rev-vdW-DF2 run on MoHO2Br on Mo(110) (remark: some starts fell apart, so it may be short-lived) finished: shortest Mo_ads–Mo_surf distance = 2.41 Å, shortest interfacial Br–Mo bond, adsorbate Br to surface Mo = 2.78 Å, shortest interfacial H–Mo bond, adsorbate H to surface Mo = 1.92 Å, shortest interfacial O–Mo bond, adsorbate O to surface Mo = 2.05 Å, Mo–Br bond distance in the adsorbate = 2.85 Å, Mo–H bond distance in the adsorbate = 1.87 Å